{"formula": "LiRhCa2N", "sg": "P4/mmm, no. 123", "xc": "r²SCAN", "mass per unit volume [g/cc]": 3.492, "nearest-neighbor distance averaged over all atoms [Å]": 2.406, "lattice parameter a [Å]": 5.025, "c-axis lattice parameter [Å]": 3.842, "average of the 22 shortest interatomic distances from the Li site [Å]": 3.614}
{"formula": "ZnAgCuSiS4", "sg": "I-4, no. 82", "xc": "r²SCAN", "mass per unit volume [g/cc]": 4.229, "nearest-neighbor distance averaged over all atoms [Å]": 2.240, "lattice parameter a [Å]": 5.291, "c-axis lattice parameter [Å]": 11.03, "average of the 4 shortest interatomic distances from the Si site [Å]": 2.150}
{"formula": "rock-salt gallium nitride", "xc": "r²SCAN", "mass per unit volume [g/cc]": 7.376, "nearest-neighbor distance averaged over all atoms [Å]": 2.112, "lattice parameter a [Å]": 4.225, "average of the 6 shortest interatomic distances from the Ga site [Å]": 2.112, "experiment": "GaN (wurtzite, P63mc): density = 6.09 g/cm³ (300 K)"}
{"formula": "Sc2PSe", "sg": "P4/mmm", "xc": "r²SCAN", "mass per unit volume [g/cc]": 4.246, "nearest-neighbor distance averaged over all atoms [Å]": 2.690, "lattice parameter a [Å]": 3.811, "c-axis lattice parameter [Å]": 5.381, "average of the 6 shortest interatomic distances from the P site [Å]": 2.693}
{"formula": "Cd2SeTe", "sg": "R3m", "xc": "r²SCAN", "mass per unit volume [g/cc]": 5.596, "nearest-neighbor distance averaged over all atoms [Å]": 2.705, "lattice parameter a [Å]": 4.490, "c-axis lattice parameter [Å]": 22.00, "average of the 4 shortest interatomic distances from the Cd site [Å]": 2.752}
{"formula": "PbSn2GeSe8", "sg": "P2/m, no. 10", "xc": "rVV10", "mass per unit volume [g/cc]": 6.165, "nearest-neighbor distance averaged over all atoms [Å]": 2.801, "lattice parameter a [Å]": 7.104, "b-axis lattice constant [Å]": 4.014, "c-axis lattice parameter [Å]": 10.91, "lattice parameter β (conventional cell) [°]": 95.63}
{"formula": "Pt4CuAgGa2", "sg": "Cmmm", "xc": "r²SCAN", "mass per unit volume [g/cc]": 15.46, "nearest-neighbor distance averaged over all atoms [Å]": 2.685, "lattice parameter a [Å]": 5.723, "b-axis lattice constant [Å]": 7.100, "c-axis lattice parameter [Å]": 5.771, "mean bond length at the Cu site for 12-fold coordination [Å]": 2.738}
{"formula": "BiIn2ScTe6", "sg": "Cm", "xc": "r2SCAN+D3(BJ)", "mass per unit volume [g/cc]": 6.409, "nearest-neighbor distance averaged over all atoms [Å]": 2.905, "lattice parameter a [Å]": 20.85, "b-axis lattice constant [Å]": 4.227, "c-axis lattice parameter [Å]": 7.434, "lattice parameter β (conventional cell) [°]": 98.84}
{"formula": "WNbMo8", "sg": "P-1, no. 2", "xc": "r²SCAN", "mass per unit volume [g/cc]": 10.93, "nearest-neighbor distance averaged over all atoms [Å]": 2.725, "lattice parameter a [Å]": 5.245, "b-axis lattice constant [Å]": 5.246, "c-axis lattice parameter [Å]": 6.339, "average of the 8 shortest interatomic distances from the Nb site [Å]": 2.754}
{"formula": "RuGa3", "sg": "P42/mnm", "xc": "HSE06", "remark": "doubtful: two programs disagree under PBEsol", "mass per unit volume [g/cc]": 7.356}
{"formula": "strontium fluoride", "sg": "P4_2/mnm, no. 136", "xc": "r²SCAN", "mass per unit volume [g/cc]": 3.582, "nearest-neighbor distance averaged over all atoms [Å]": 2.407, "lattice parameter a [Å]": 5.488, "c-axis lattice parameter [Å]": 3.868, "shortest Sr nearest-neighbor distance [Å]": 2.407, "experiment": "SrF2 (fluorite, Fm-3m): density = 4.24 g/cm³"}
{"formula": "Al3GaAs4", "sg": "Pm, no. 6", "xc": "PBEsol", "mass per unit volume [g/cc]": 4.087, "nearest-neighbor distance averaged over all atoms [Å]": 2.455, "lattice parameter a [Å]": 6.586, "b-axis lattice constant [Å]": 4.009, "c-axis lattice parameter [Å]": 6.931, "lattice parameter β (conventional cell) [°]": 90.02}